| Formula | Symmetry | Case | Functional | Remark | Result |
|---|---|---|---|---|---|
| bare Pt(111) surface | - | one impact of a neutral 6.8 eV Xe atom, θ_i = 45° from the normal, impact parameters b_1 = 0.92 Å and b_2 = 1.05 Å (both top-layer Pt), T_s = 0 K, at F_max on the projectile | r2SCAN | not checked against measurements; one trajectory, not a mean | potential energy change ΔE_pot from the resting slab and far-off projectile 3.32 eV |
| amorphous HfO2 with 6.7 OH groups/nm² | - | Ga atom (bonded to 3 C, and to O of the surface) of intact adsorbed GaEt3, surface concentration Γ = 0.84 nm⁻² | r²SCAN+rVV10 | one small patch, and a learned potential made the glass | Ga-C bond distance 2.00 angstrom; d(Ga–O_surf) 2.07 angstrom; Δz above the uppermost heavy atom of the adsorbate-free surface 0.4 angstrom |
| interstitial O in a non-crystalline In-Ga-Zn mixed oxide (In:Ga:Zn = 3:1:1 by moles of metal) | - | site that forms a peroxide in charge state 0, with one O bonded to Ga at 2.08 Å and In at 2.11 Å and the other to In at 2.18, 2.24 and 2.43 Å, E_F at the CBM, relative to ½O2 | r2SCAN | a learned potential made the glass; not checked against measurements, and a related check on crystals missed; one site in one model | energy required to form the defect in charge state 0 0.85 eV; energy required to form the defect in charge state -2 -0.65 eV |
| Rh | Fm-3m | free-standing 0.83 nm diameter [100] nanowire, 15 atoms per repeat, 300 K, current along the wire | PBEsol on rescaled r²SCAN geometries | not checked against measurements; functionals differ widely on its moments | ballistic conductance G with a rigid -0.2 eV shift of the Fermi level 8.24 G₀; ballistic conductance G with a rigid -0.1 eV shift of the Fermi level 8.30 G₀; ballistic conductance G with a rigid +0.1 eV shift of the Fermi level 8.09 G₀; ballistic conductance G with a rigid +0.2 eV shift of the Fermi level 8.51 G₀ |
| W | Im-3m, #229 | He_i migration, rate-limiting transition state for 3D diffusion, He adjacent to 3 W | r2SCAN | - | energy ħω of the lower of the two He modes transverse to the diffusion path (frozen lattice) 76 meV; energy ħω of the higher of the two He modes transverse to the diffusion path (frozen lattice) 88 meV |
| alpha-cristobalite SiO2 (101) surface, single silanol coverage 4.9 /nm² | - | reaction O-Ru(EtCp)* + H2O + H2O → O-Ru(OH)* + EtCpH + H2O (co-reactant's ligand exchange; following O-H* + Ru(EtCp)(dmpd) → O-Ru(EtCp)* + Hdmpd; the grafted Ru is bonded to one O and one OH of the surface; dmpd = 2,4-dimethylpentadienyl), in-plane supercell area 1.63 nm² | HSE06-D3(BJ)//r²SCAN+rVV10 | r2SCAN+rVV10 missed its lab check on barriers; a lower path may exist; a spin crossing wasn't calculated; other bonds change too | overall energy barrier including desorption (largest rise from any state to a later one) 3.89 eV |
| a-InGaZnO (In:Ga:Zn = 1:3:2) | - | Zn atom (neighbours O at 1.85, 1.90 and 1.93 Å; nearest metal Ga at 3.11 Å; 2.38 Å from the defect) at interstitial H (charge +1; as a hydroxyl; nearest metals Zn at 2.4 Å, Ga at 2.4 Å, In at 2.7 Å, Zn at 3.1 Å and In at 3.1 Å) | LAK ΔSCF on r²SCAN geometries | not checked against measurements; a learned potential made the glass; without the cell's charged background, about 0.2 eV higher per unit of positive charge | Zn 2p XPS binding energy shift vs. the mean over Zn atoms in the defect-free film 0.84 eV |
| Cr adatom on freestanding pristine h-BN monolayer, biaxially stretched by 4% | - | TS for passing through the sheet | r²SCAN+rVV10 | - | E_def(sheet) 10.92 eV |
| gaseous Bi(SH)2 | - | name: bis(sulfanyl)bismuth | ωB97M-V without VV10//ωB97X-D3(BJ) | - | electric dipole moment 1.68 D |
| oxygen vacancy near the a-HfO2/a-Al2O3 interface | - | 0.9 Å into the amorphous HfO2 from interface 1, total charge +1, reaction: H in the O vacancy → the vacancy + H on a nearby anion | r2SCAN | one path at one site in one model; an end point may not be fully relaxed; not checked against measurements | forward energy barrier 2.65 eV; reverse reaction barrier 0.44 eV; reaction energy (negative = exothermic) 2.20 eV |
| amorphous Ta2O5 with 4.7 OH/nm² | - | reaction Hf(NMe2)4 → HfC8H24N4(H2)* (in which the surface's O-H bond parts, with what it took from the surface in brackets; Hf(NMe2)4 = tetrakis(dimethylamido)hafnium) at a full inhibitor layer of bis(dimethylamino)dimethylsilane (bound by SiMe2(NMe2)2 + H* → SiC4H12N* + C2H7N; 3.1 per nm²), less one molecule per cell,, in-plane cell area 1.27 nm² | r²SCAN+rVV10 | not checked against measurements; a lower path may exist; from a constrained structure, not a true saddle; one patch of a glass that a learned potential made; the slab has a lower form | E_TS relative to the separated reactants -0.21 eV; E_a from the adsorbed state 0.74 eV |
| InGaZnO4 (amorphous, quench rate = 270 K/ps) | - | Ga atom (bonded to 4 O; 1.70 Å from the defect) at an O vacancy (charge +2; the missing O was bonded to 1 In, 1 Ga and 1 Zn; nearest metals Ga at 1.7 Å, Zn at 2.4 Å, In at 2.9 Å, Zn at 3.1 Å and In at 3.6 Å) | r2SCAN | not checked against measurements; a learned potential made the glass; the structure isn't a minimum in HSE06; without the cell's charged background, about 0.2 eV higher per unit of positive charge; with the core hole its sign may differ | Ga 1s binding energy shift without final-state effects, relative to the Ga average in the defect-free film 0.63 eV; initial-state ΔBE(Ga 1s) vs. the same atom without the defect 0.36 eV |
| dissociative (e,2e) ionization of gas-phase SiCl(OH) to OH⁺ and neutral SiCl | - | - | CCSD(T)//ωB97X-D3(BJ) | not checked against measurements | 0 K thermochemical threshold energy 18.23 eV |
| SiO2 on Si(001) (model 3) | - | O atom (bonded to 2 Si at 1.62 Å with an angle of 152°; 2.0 Å from the defect's centre; 0.1 Å into the amorphous SiO2 from the interface) at a Si dangling bond (backed by two Si and one O) with added F (charge 0; 0.2 Å into the Si from the interface) in a stack | r²SCAN ΔSCF on HSE06 geometries | atoms' shifts narrowly missed their lab check; one small model of the interface | O 1s BE shift (reference: mean peak position inside the amorphous SiO2, defect absent) -0.79 eV |
| bare Mo(110) surface | - | reaction PhSH → S* + C6H5* + H* (in which further bonds part too; PhSH = benzenethiol), in-plane cell area 1.12 nm² | RPBE//r²SCAN+rVV10 | r2SCAN+rVV10 missed its lab check on barriers | E_a from the adsorbed state 0.44 eV; E_TS relative to the separated reactants -0.97 eV |
| one Bi adatom on free-standing monolayer 1H-MoS2 with a 21.8° pentagon-heptagon tilt boundary containing S-S bonds | - | - | RPBE on r²SCAN+rVV10 geometries | not checked against measurements; assumes that the spin changes freely | penetration barrier through the sheet from the landing site 2.93 eV |
| aqueous reaction in which water splits the Si-O bond of the Al-silicate cluster Si(OH)3-OAl(OH)2(H2O) | - | associative reaction in pure water with 3 more waters included explicitly | PBE0-D3(BJ)/SMD//B3LYP-D4 | this method missed its lab check; includes the metal's uptake of water; the metal may hold too few waters; forms with a further bridge, which can be much lower, were left out | Gibbs energy ΔG of the post-reactive complex relative to the reactants at infinite separation (25 °C) 0.6 kJ mol⁻¹ |
| B at the [1-210](10-13) STGB in hcp Ru (tilt axis [1-210], boundary plane (10-13)) | - | A = 0.67 nm² per solute | r2SCAN | not checked against measurements; the host has moments that may be an artifact | free-surface segregation energy, ΔE_seg^FS, relative to interstitial solute in bulk Ru, for the lowest-energy site on either fracture surface (negative = segregation favored) -1.88 eV |
| wurtzite GaN with Mg on 8.33% of the cation sites and Hf on 8.33% of the cation sites | - | (0001) film at +2% biaxial strain, one quasi-random Ga40Mg4Hf4N48 cell, single domain | PBEsol | the same calculation in r2SCAN+rVV10 missed its lab check | clamped-film piezoelectric coefficient d33,f along the film normal 5.83 pm/V |
| BN | F-43m, #216 | carbon substitutional on nitrogen complexed with a sulfur substitutional on nitrogen, charge +1, Cs symmetry, atom: the defect's C, with 4 B as neighbours | HSE06 at r²SCAN's lattice | - | Einstein wavenumber ν̃_E in the stiffest direction with the remaining atoms held fixed (supercell of 96 sites, one k-point) 985 cm^-1 |
| RhAl | Pm-3m, #221 | Cl_i migration, exposed to Cl2 at 1 bar, extrapolated from infinite dilution, ignoring compound formation | PBEsol + harmonic transition-state theory on rescaled r²SCAN geometries and vibrations | not checked against measurements; the small cell strains the interstitial, raising its energy; the small cell strains the saddle, raising its energy | base-10 logarithm of the permeability in atoms per meter per second at 100 °C -78.1; base-10 logarithm of the permeability in atoms per meter per second at 400 °C -35.4; base-10 logarithm of the permeability in atoms per meter per second at 800 °C -15.5 |
| gaseous PH | - | name: phosphorus monohydride | ωB97M-V without VV10//ωB97X-D3(BJ) | - | electric dipole moment 0.37 D |
| an O vacancy near the interface of amorphous Al2O3 on amorphous InGaZn4O7 | - | 0.7 Å into the amorphous Al2O3 from interface 1, total charge +1, reaction: H in the O vacancy → the vacancy + H on a nearby anion | HSE06 | one path at one site in one model; the products have a lower arrangement; not checked against measurements | reverse reaction barrier 0.88 eV; reaction energy (negative = exothermic) 0.87 eV |
| rutile-phase TiO2 containing 1 La and 1 V in place of Ti atoms per 8 formula units | - | energetically preferred among sampled configurations, mechanically free, P1 structure | r²SCAN+rVV10 | not checked against measurements; the rutile cell is partly reconstructed | maximum O displacement from the ideal position 0.57 angstrom |
| aqueous Ti(OH)2F-OTi(OH)3 + OH⁻ reaction (Ti–O cleavage, TiO2 cluster model) | - | hydrolysis reaction, 3 additional explicit waters, etchant concentration 1 mol/L | ωB97M-V/SMD//B3LYP-D4 | this method missed its lab check; the metal has fewer neighbors than in many solids, so may react far more easily than its film; the metal may hold too few waters; ωB97M-V's barriers on metals are below measured ones; forms with a further bridge, which can be much lower, were left out | gas-phase electronic contribution to the activation free energy at 25 °C 45.9 kJ mol⁻¹; continuum solvation component of the Gibbs free energy barrier at 25 °C -2.0 kJ mol⁻¹; ZPE correction to the activation free energy at 25 °C -5.2 kJ mol⁻¹; thermal enthalpy part of the Gibbs energy barrier at 25 °C -1.7 kJ mol⁻¹; −TΔS contribution to ΔG‡ at 25 °C 4.0 kJ mol⁻¹ |
| charge-compensated Y/Si co-doped polar orthorhombic ZrO2 (Pca2_1) with Y on 6.25% and Si on 3.12% of cation sites and vacancies on 1.56% of O sites | - | stress-free, one Zr29Y2SiO63 SQS, monodomain, 1 = long axis, 3 = polarization direction with fluorite as the nonpolar reference | HSE06 | not checked against measurements | piezoelectric coefficient d31 -1.6 pm/V; piezoelectric coefficient d32 -2.1 pm/V; piezoelectric coefficient d15 0.5 pm/V; piezoelectric coefficient d24 10.6 pm/V |
| polar orthorhombic ZrO2 (space group 29) with cation-site Ga at 6.25% and compensating O vacancies on 1.56% of the O sublattice | - | (001) film, in-plane biaxial strain +1%, a single quasi-random Zr30Ga2O63 configuration | r²SCAN+rVV10 | not checked against measurements | mean static relative permittivity at constant strain 28.9; out-of-plane static dielectric constant at fixed strain 35.4; tr(ε_∞)/3 4.97; κ along the long axis a (static, fixed strain) 21.4; b-axis static k value at fixed strain 29.8; polar-axis (c) static dielectric constant, strain-clamped 35.4 |
| amorphous Al2O3 with 7.2 OH/nm² | - | reaction OH* + triazole → C2H2N3* + H2O (triazole = 1,2,4-triazole), in-plane cell area 1.11 nm², pressure of the gas 10 Pa | transition-state theory on ωB97M-V//r²SCAN+rVV10 | not checked against measurements; one patch of a glass that a learned potential made; other bonds change too; the slab has a lower form | Arrhenius desorption energy E_des of the gaseous product, T = 250 °C 0.58 eV; log10 k_des (k_des in s⁻¹) for the gaseous product at 250 °C 11.2 |
| GaAs | - | arsenic-site vacancy complexed with hydrogen in an interstitial position, charge +2, atom: Ga with 3 As at 2.39 to 2.40 Å, 2.9 Å from the defect | HSE06 ΔSCF on r²SCAN geometries | such values missed their lab check, which had only other elements; one k-point can split like atoms by about 0.3 eV | Ga 2p binding energy shift with respect to the pristine bulk 1.08 eV |
| the reaction Pt(acac)2(g) + 1/3 Si3H8(g) → PtSi(s) + 2 CH3C(O)CHCCH2(g) + 1/3 H2(g) + 2 H2O(g) | - | acac: acetylacetonate | RPBE//rev-vdW-DF2 | this method missed its lab check, putting depositions too far uphill | E_elec(products) − E_elec(reactants) 0.40 eV; reaction free energy at 200 °C with each gas at 1 bar -2.20 eV; reaction free energy at 300 °C with each gas at 1 bar -2.71 eV; reaction free energy at 400 °C with each gas at 1 bar -3.21 eV |
| C | Fd-3m, #227 | substitutional osmium dopant, total spin moment of 1 μB in the +1 charge state and 0 μB in the 0 charge state | HSE06 | such values missed their lab check | FWHM at 0 K of the luminescence from electron capture by a centre of charge +1 0.17 eV; emission FWHM at 0 K for hole capture in charge state 0 0.15 eV |
| gaseous PH(OH) | - | name: hydrido(hydroxo)phosphorus | binary-encounter-Bethe (BEB) theory on Hartree-Fock orbitals with an ωB97M-V threshold | not checked against measurements | peak value of the total electron ionisation cross-section Q_ion 5.62 Å²; peak position of the electron-impact ionization cross section 72 eV |